Calculated properties

## Cu2FeAl [P4/mmm]
r2SCAN meta-GGA results
energy width ΔE of the hyperbolic window: 0.00 eV
average imaginary part of the interband relative permittivity (800–2500 nm): 37

## Pd4Mg2La3 [#12]
r2SCAN meta-GGA results
energy width ΔE of the hyperbolic window: 0.00 eV
average imaginary part of the interband relative permittivity (800–2500 nm): 41

## AlZn3Mg2 [#166]
r2SCAN meta-GGA results
energy width ΔE of the hyperbolic window: 0.00 eV
average imaginary part of the interband relative permittivity (800–2500 nm): 80

## Rh12Sr2Si7 [#174]
r2SCAN meta-GGA results
energy width ΔE of the hyperbolic window: 0.00 eV
average imaginary part of the interband relative permittivity (800–2500 nm): 43